{"formula": "Ge2Sb2Te5 (GST225)", "sg": "Cm", "case": "(010) surface, 12.0-Å-thick slab", "xc": "DFT-r2SCAN", "calculated smallest direct gap [eV]": 0.699, "lab value": "bulk Ge2Sb2Te5 (hexagonal, P-3m1): optical gap = 0.5 eV"}
{"formula": "InSe (indium(II) selenide)", "sg": "Pnnm", "xc": "DFT (LDA)", "remark": "doubtful: it relaxed to a cell whose proportions differ from the given one's by over 8%", "atomic volume [A^3/atom]": 24.7}
{"formula": "BiSb3S6", "case": "2D sheet", "xc": "PET-MAD-S 1.6 (machine-learned potential)", "maximum phonon frequency at Γ (simulation cell) [cm-1]": 347.8, "ΔE_mix vs. isostructural 2D Sb2S3 and 2D Bi2S3 [meV/atom]": 0.366}
{"formula": "HfSe2 (hafnium(IV) selenide)", "sg": "P21/c", "case": "(001) surface, 9.9-Å-thick slab", "xc": "DFT-PBE", "ionisation energy [eV]": 5.31}